Computed values

With GGA-PBEsol, we obtain for the neutral hafnium vacancy (V_Hf) (next to 3 C and 3 N) in rhombohedral Hf8C5N3 in R-3m, no. 166 (periodic cell with 32 atoms) a DOS near EF (about ±0.4 eV) of 0.141 states/eV per atom.